Formula & System & Method & Ni-P bond length within the adsorbate [Å] & F-P bond length within the adsorbate [Å] \\
\hline
Ni(PF$_3$)$_4$(ads) on (Ni,Si)-terminated NiSi(111) with H preadsorbed at 2.6 nm⁻² & surface cell area 1.54 nm² & rev-vdW-DF2 & 2.10 & 1.58 \\